At the HSE06 hybrid DFT level, the (0001) surface of RhPd2In6 [P-3m1] (10.8 Å film) (remark: doubtful: it includes the strain energy of another functional's geometry) shows a surface energy of 0.79 J m⁻². According to GGA-PBEsol, the (100) surface of Tl5BiSe4 [C2/m] (8.4 Å film) has a surface energy of 0.14 J m⁻². At the r2SCAN meta-GGA level, the (10-10) surface plane of Ti6ZnTe2 (titanium zinc telluride) [P-62m, no. 189] (t_film = 12.2 Å) shows a surface energy of 1.38 J m⁻². At the r2SCAN+SOC level, the (100) surface plane of CoNiCu intermetallic [P4/nmm, no. 129] (t_film = 3.7 Å) (remark: doubtful: it includes the strain energy of another functional's geometry) shows a surface energy of 2.27 J m⁻². At the r2SCAN meta-GGA level, the (010) surface plane of Cu2In2Sb (copper indium antimonide) [C2/m, no. 12] (t_film = 11.5 Å) (remark: doubtful: it includes the strain energy of another functional's geometry) shows a surface energy of 0.67 J m⁻². At the PET-OMAD-S (machine-learned potential) level, the (010) surface plane of Nb11Mo intermetallic [Cmmm, no. 65] (t_film = 20.8 Å) shows a surface energy of 2.15 J m⁻². At the r2SCAN+D3(BJ)-ATM level, a calcium magnesium tungstate(010) slab [P2_1/c, no. 14] (t_film = 11.1 Å) shows a surface energy of 1.68 J m⁻². According to GGA-PBEsol, an AlB2-type chromium diboride(10-11) slab [P6/mmm, no. 191] (t_film = 5.8 Å) has a surface energy of 1.71 J m⁻². According to r2SCAN+SOC, the (110) surface plane of Mg3RhAg2 intermetallic [P4/mmm, no. 123] (t_film = 11.2 Å) has a surface energy of 1.20 J m⁻². According to PET-OMat-S (machine-learned potential), the (11-20) surface plane of CoPt2Ni3 intermetallic [P3m1, no. 156] (t_film = 5.3 Å) has a surface energy of 2.17 J m⁻². At the GGA-PBEsol level, the (11-20) surface of InGa4P5 [R3m] (7.8 Å film) shows a surface energy of 0.78 J m⁻². According to PET-OMat-S (machine-learned potential), the (101) surface of Cr8Rh [I4/mmm] (5.4 Å film) has a surface energy of 2.86 J m⁻².